First-principles data

Formula & Case & Method & Remark & Result \\
\hline
wurtzite AlN with B on 4.17% of the cation sites & (0001) film at -2% biaxial strain, one quasi-random Al46B2N48 cell, lowest unconstrained path found for polarization reversal in 48 formula units & r2SCAN & not checked against measurements & switching barrier 90.8 meV per formula unit \\
AlN (wurtzite), Y content 25% of cation sites & stress-free, single Al$_{36}$Y$_{12}$N$_{48}$ special quasirandom structure, lowest-barrier path found without constraints for polarization reversal in 48 formula units & r2SCAN+rVV10 & not checked against measurements & switching barrier 58.4 meV per formula unit \\
(Mg, Ti)-codoped w-AlN with Mg on 8.33% and Ti on 8.33% of cation sites & (0001) layer under equibiaxial strain of -3%, one Al$_{40}$Mg$_4$Ti$_4$N$_{48}$ special quasi-random cell, domain-wall-free polarity inversion through the h-BN-like layered structure & r2SCAN+rVV10 & not checked against measurements & switching barrier 567.2 meV per formula unit; energy of the reversed state relative to the start, with the dopants left in place 5.8 meV per formula unit; spontaneous polarization (half the charge switched along c) 144.6 μC/cm² \\
Pca2₁ ZrO$_2$ with Gd on 3.12% and Ta on 3.12% of the cation sites & zero external stress, single Zr$_{30}$GdTaO$_{64}$ SQS cell, concerted ferroelectric switching by O migration across the cation layers via Pbcm & r2SCAN+rVV10 & not checked against measurements & switching barrier 128.7 meV per formula unit; energy of the reversed state relative to the start, with the dopants left in place 0.1 meV per formula unit; spontaneous polarization (half the charge switched along c) 66.5 μC/cm² \\
polar orthorhombic (Pca21) ZrO2 with Te on 3.12% of the cation sites & stress-free, one quasi-random Zr31TeO64 cell, uniform polarization reversal through the tetragonal structure & r2SCAN+rVV10 & not checked against measurements & switching barrier 53.8 meV per formula unit; energy of the reversed state relative to the start, with the dopants left in place 0.1 meV per formula unit; spontaneous polarization (half the charge switched along c) 51.7 μC/cm² \\
Sm-doped polar orthorhombic ZrO$_2$ (Pca2₁) with Sm on 6.25% of cation sites and charge-compensating vacancies on 1.56% of O sites & zero external stress, single Zr$_{30}$Sm$_2$O$_{63}$ SQS cell, concerted ferroelectric switching by O migration across the cation layers via Pbcm & LDA & not checked against measurements & switching barrier 128.4 meV per formula unit; energy of the reversed state relative to the start, with the dopants left in place 3.0 meV per formula unit; spontaneous polarization (half the charge switched along c) 66.3 μC/cm² \\
wurtzite ZnO with Mg on 50% of the cation sites, with the dopants filling adjacent basal planes in turn & stress-free, Zn24Mg24O48 cell, lowest unconstrained path found for polarization reversal in 48 formula units & PBEsol & not checked against measurements; its saddle is one of uniform reversal & switching barrier 37.3 meV per formula unit \\
Ba-doped polar orthorhombic HfO$_2$ (Pca2₁) with Ba on 9.38% of cation sites and charge-compensating vacancies on 4.69% of O sites & stress-free cell, one SQS of composition Hf$_{29}$Ba$_3$O$_{61}$, uniform +P to -P reversal, polar ↔ spacer layers & r2SCAN & not checked against measurements; a more distorted form of the stress-free polar phase is lower; includes an atom's hop to another site; another path to the same state is lower & switching barrier 45.9 meV per formula unit \\
Pca2₁ ZrO$_2$ with Y on 6.25% and Nb on 6.25% of the cation sites & zero external stress, single Zr$_{28}$Y$_2$Nb$_2$O$_{64}$ SQS cell, concerted ferroelectric switching via tetragonal geometry & LDA & not checked against measurements; probably an upper bound & switching barrier 29.8 meV per formula unit \\
Sc-doped polar orthorhombic ZrO$_2$ (Pca2₁) with Sc on 6.25% of cation sites and charge-compensating vacancies on 1.56% of O sites & (111) film, equibiaxial strain +2%, one SQS realization (Zr$_{30}$Sc$_2$O$_{63}$), lowest unconstrained path found for polarization switching in 32 f.u. & r2SCAN & not checked against measurements & switching barrier 11.9 meV per formula unit \\
Pca2₁ Hf$_{0.5}$Zr$_{0.5}$O$_2$ with In on 6.25% and Ta on 6.25% of the cation sites & zero external stress, single Hf$_{14}$Zr$_{14}$In$_2$Ta$_2$O$_{64}$ SQS cell, concerted ferroelectric switching by O migration across the cation layers via Pbcm & r2SCAN & not checked against measurements & switching barrier 156.9 meV per formula unit; energy of the reversed state relative to the start, with the dopants left in place 0.9 meV per formula unit; spontaneous polarization (half the charge switched along c) 69.2 μC/cm² \\
polar orthorhombic (Pca21) ZrO2 with Gd on 6.25% of the cation sites and compensating vacancies on 1.56% of the O sites & (111) film at +1% biaxial strain, one quasi-random Zr30Gd2O63 cell, lowest unconstrained path found for polarization reversal in 32 formula units & PBEsol & not checked against measurements & switching barrier 12.3 meV per formula unit \\
Pca2₁ HfO$_2$ with Lu on 3.12% and Ta on 3.12% of the cation sites & stress-free, single Hf$_{30}$LuTaO$_{64}$ special quasirandom structure, lowest-barrier path found without constraints for polarization reversal in 32 formula units & PBEsol & not checked against measurements & switching barrier 58.6 meV per formula unit \\
wurtzite ZnO with Mg on 33.3% of the cation sites & (0001) film at -1% biaxial strain, one quasi-random Zn32Mg16O48 cell, lowest unconstrained path found for polarization reversal in 48 formula units & PBEsol & not checked against measurements & switching barrier 56.8 meV per formula unit \\
Zn$_{0.67}$Mg$_{0.33}$O (wurtzite), Ti content 2.08% of cation sites, compensating cation vacancies 2.08% of cation sites & stress-free, single Zn$_{30}$Mg$_{16}$TiO$_{48}$ special quasirandom structure, lowest-barrier path found without constraints for polarization reversal in 48 formula units & LDA & not checked against measurements & switching barrier 29.7 meV per formula unit \\
GaN (wurtzite), Sc content 16.7% of cation sites & (0001) layer under equibiaxial strain of +1%, one Ga$_{40}$Sc$_8$N$_{48}$ special quasi-random cell, domain-wall-free polarity inversion through the h-BN-like layered structure & r2SCAN+rVV10 & not checked against measurements & switching barrier 395.4 meV per formula unit; energy of the reversed state relative to the start, with the dopants left in place 0.2 meV per formula unit \\